Task: estimate the ωB97X-D3(BJ) result for the transition state of the gas-phase reaction Hf(CH3)2Cp2 + cyclo[OSiH2OSiH2OSiH2] → Hf(OSiH2OSiH2OSiH2CH3)(CH3)Cp2 (singlet path; second reactant: a molecular model of a siloxane ring of three Si; surface modeled: silica).
Answer: breaking hafnium–carbon bond distance 2.53 angstrom, MBO(Hf–C) for the breaking bond 0.54, breaking silicon–oxygen bond distance 1.71 angstrom, MBO(Si–O) for the breaking bond 0.82, bond-forming Hf···O distance 2.28 angstrom and MBO of the forming Hf–O bond 0.27

Task: estimate the r²SCAN-D4//ωB97X-D3(BJ) result for gaseous iBu (name: isobutyl radical) (remark: this method's mean absolute error is over its lab check's limit).
Answer: electron affinity (adiabatic) -0.09 eV

Q: What does RPBE//rev-vdW-DF2 give for the fragmentation of surface-bound Al(N(CH3)2)F into AlF and N(CH3)2 adsorbates on the aluminum-terminated (100) facet of RuAl (remark: this method puts whole depositions too far uphill)?
A: The surface reaction energy ΔE, each adsorbate in its own cell is 0.60 eV.

Task: estimate the r²SCAN result for an Si2=N• dangling bond near the Si3N4/polar GaN interfaces (2.7 Å into the amorphous Si3N4 from interface 1, the Ga face, (0001), of GaN against Si3N4, total charge 0, reaction: N-H + H′2 → N-H′ + HH′) (remark: one path at one site in one model; the bonds that change differ from those named; not checked against measurements).
Answer: IS energy vs. isolated neutral passivated site + H2(g) 1.91 eV and EFS relative to isolated neutral passivated site + H2(g) 0.82 eV

Q: What does HSE06 ΔSCF on r²SCAN+rVV10 geometries give for an F atom (bonded to Ga of the surface; accepting an H bond from O) of reacted HF (split into F (on Ga) and H (on O)) on amorphous InGaZnO4 surface at a coverage of 6.9 OH per nm² (surface concentration Γ = 0.86 nm⁻²) (remark: not checked against measurements; one small patch, and a learned potential made the glass; the surface is metastable, as it has a lower form; other products may be lower)?
A: The F 1s core-level shift (CLS) from the line of F bound to H in gas-phase HF is -5.13 eV.

Task: estimate the rev-vdW-DF2//r²SCAN+rVV10 result for the etch step (*O)3ZrF + HCl(g) → (*O)2ZrClF···*OH (HCl adding across the Zr-O back bond; Zr in place of the reacting Si atom) on single-silanol-terminated (101) surface of α-cristobalite SiO2 with a hydroxyl density of 4.9 nm⁻² (1.63 nm² surface cell) (remark: r2SCAN+rVV10 missed its lab check on barriers; a lower adsorbed state, with the proton already passed, may exist).
Answer: E_act (adsorbed reactants → TS) 0.23 eV

Q: What does r²SCAN+rVV10 give for the reaction O-H* + MgCp2 → O-Mg(C5H5)* + CpH (first ligand exchange) on OH/H-terminated Si(100)-(2×1) (one of each per dimer, all OH on the same side of the dimer row) (1.18 nm² supercell) (remark: its k-points omit Γ, so the gap may be too wide)?
A: The E_HOMO − E_vac of the slab before the reaction step is -4.94 eV, the energy of the slab's lowest unoccupied state relative to the vacuum level before reaction is -3.39 eV and the E_HOMO − E_vac of the slab after the reaction step with any gaseous product removed is -5.16 eV.

Q: What does optB88-vdW//r²SCAN+rVV10 give for the reaction MoCl5 → MoCl4* + Cl* at a full inhibitor layer of 3-hexyne (bound by hexyne + H* → C6H11*; 2.7 per nm²), less one molecule per cell, on a-TiO2 with a surface OH coverage of 4.1 per nm² (1.46 nm² supercell) (remark: not checked against measurements; one patch of a glass that a learned potential made)?
A: The reaction energy to the adsorbed products, relative to the separated reactants is -1.44 eV.